Computed values

Within HISS + transition-state theory with a kT/h prefactor, missing O atom near the interface of an Al$_{2}$O$_{3}$ film on Al$_{0.25}$Ga$_{0.75}$N(0001) (4.7 Å into the amorphous Al2O3 from interface 2, the N face, (000-1), of Al0.25Ga0.75N against Al2O3, total charge +1, reaction: H in the O vacancy → the vacancy + H on a nearby anion) (remark: one path at one site in one model; not checked against measurements) is found to have a log10 of the ZPE-corrected forward rate constant in s⁻¹ at 125 °C of -29.8, a log10 of the ZPE-corrected forward rate constant in s⁻¹ at 400 °C of -12.1, a log10 k$_{r}$ (s⁻¹, ZPE-corrected, T = 125 °C) of 10.4 and a log10 k$_{r}$ (s⁻¹, ZPE-corrected, T = 400 °C) of 11.7.

a N3≡Ga• dangling bond near the SiO$_{2}$/Al$_{0.25}$Ga$_{0.75}$N polar-face interfaces (0.6 Å into the Al0.25Ga0.75N from interface 1, the metal face, (0001), of Al0.25Ga0.75N against SiO2, total charge 0, reaction: among the atoms of Ga• + H2S, a step that breaks Ga-O and S-H and forms Al-S, Ga-O and O-H) was studied in LC-ωPBE + transition-state theory with a kT/h prefactor (remark: one path at one site in one model; a more direct path may be much lower; more than one step, with one saddle converged; not checked against measurements), where its log10 of the ZPE-corrected forward rate constant in s⁻¹ at 125 °C equals -2.6, its log10 of the ZPE-corrected forward rate constant in s⁻¹ at 400 °C equals 3.9, its log10 k$_{r}$ (s⁻¹, ZPE-corrected, T = 125 °C) equals -2.5 and its log10 k$_{r}$ (s⁻¹, ZPE-corrected, T = 400 °C) equals 4.0.

Within HSE06 + transition-state theory with a kT/h prefactor, a Si dangling bond (backed by two Si and one Ge, a model of the Pb1 centre) near the interface of SiO$_{2}$ on Si$_{0.5}$Ge$_{0.5}$(001) pseudomorphic to Si (1.0 Å into the Si0.5Ge0.5 from interface 1, total charge 0, reaction: Si• + NH3 → Si-NH2 + H) (remark: one path at one site in one model; the bonds that change differ from those named; the released atom ends up bonded, not free; not checked against measurements) is found to have a log10 of the ZPE-corrected forward rate constant in s⁻¹ at 125 °C of -6.8 and a log10 of the ZPE-corrected forward rate constant in s⁻¹ at 400 °C of 1.5.

Within HSE06 + transition-state theory with a kT/h prefactor, near-interface Ge dangling bond (back bonds: 2 Ge, 1 O) in HfO$_{2}$ on Ge(001) (0.4 Å into the Ge from interface 2, the lower (001) face of Ge against HfO2, total charge 0, reaction: Ge-H → bare Ge + H in a nearby bond) (remark: one path at one site in one model; more than one step, with one saddle converged; not checked against measurements) is found to have a log10 of the ZPE-corrected forward rate constant in s⁻¹ at 125 °C of -6.8, a log10 of the ZPE-corrected forward rate constant in s⁻¹ at 400 °C of 1.5, a log10 k$_{r}$ (s⁻¹, ZPE-corrected, T = 125 °C) of 8.3 and a log10 k$_{r}$ (s⁻¹, ZPE-corrected, T = 400 °C) of 10.4.

Within r2SCAN+rVV10 + transition-state theory with a kT/h prefactor, an O vacancy near the interface of SiO$_{2}$ on the polar faces of GaN (3.0 Å into the amorphous SiO2 from interface 1, the Ga face, (0001), of GaN against SiO2, total charge 0, reaction: Si-Si + H2O → Si-OH + H-Si) (remark: one path at one site in one model; may include a change elsewhere in the stack; not checked against measurements) is found to have a log10 of the ZPE-corrected forward rate constant in s⁻¹ at 125 °C of 2.1, a log10 of the ZPE-corrected forward rate constant in s⁻¹ at 400 °C of 6.8, a log10 k$_{r}$ (s⁻¹, ZPE-corrected, T = 125 °C) of -8.6 and a log10 k$_{r}$ (s⁻¹, ZPE-corrected, T = 400 °C) of 0.4.

Within r2SCAN+rVV10 + transition-state theory with a kT/h prefactor, an O vacancy in the near-interface region of crystalline monoclinic HfO$_{2}$(001) on amorphous SiO$_{2}$ (2.2 Å into the amorphous SiO2 from interface 1, total charge 0, reaction: among the atoms of Si-Si + NH3, a step that breaks Si-Si and N-H and forms Hf-O, Hf-N, Hf-O, Si-O and Si-H) (remark: one path at one site in one model; a more direct path may be much lower; not checked against measurements) is found to have a log10 of the ZPE-corrected forward rate constant in s⁻¹ at 125 °C of 5.5, a log10 of the ZPE-corrected forward rate constant in s⁻¹ at 400 °C of 8.7, a log10 k$_{r}$ (s⁻¹, ZPE-corrected, T = 125 °C) of -24.9 and a log10 k$_{r}$ (s⁻¹, ZPE-corrected, T = 400 °C) of -9.2.

Within HSE06 + transition-state theory with a kT/h prefactor, near-interfacial oxygen vacancy in the Al$_{2}$O$_{3}$/Si(001) system (2.8 Å into the amorphous Al2O3 from interface 1, the upper (001) face of Si against Al2O3, total charge 0, reaction: the O vacancy + H2 → 2 H on its cations) (remark: one path at one site in one model; not checked against measurements) is found to have a log10 of the ZPE-corrected forward rate constant in s⁻¹ at 125 °C of 3.5, a log10 of the ZPE-corrected forward rate constant in s⁻¹ at 400 °C of 7.6, a log10 k$_{r}$ (s⁻¹, ZPE-corrected, T = 125 °C) of -9.9 and a log10 k$_{r}$ (s⁻¹, ZPE-corrected, T = 400 °C) of -0.3.

an As dangling bond with mixed Al/Ga/In back bonds (one of each) near the As-terminated In$_{0.5}$Ga$_{0.5}$As(001)/Al$_{2}$O$_{3}$ interface (1.1 Å into the In0.5Ga0.5As from interface 1, the upper As-terminated (001) face of In0.5Ga0.5As against Al2O3, total charge 0, reaction: As-H + H2O → As-OH + H2) was studied in RPBE + transition-state theory with a kT/h prefactor (remark: one path at one site in one model; an end point may not be fully relaxed; may include a change elsewhere in the stack; more than one step, with one saddle converged; not checked against measurements), where its log10 of the ZPE-corrected forward rate constant in s⁻¹ at 125 °C equals -5.4 and its log10 of the ZPE-corrected forward rate constant in s⁻¹ at 400 °C equals 2.3.